Calculated properties

CsCl-type CsBr (space group Pm-3m), +2.4% biaxial strain in the (110) plane by DFT (PBE) -> calculated lowest direct band-gap energy E_dir 4.147 eV [experimental value: unstrained CsBr (Pm-3m): band gap = 7.18 eV]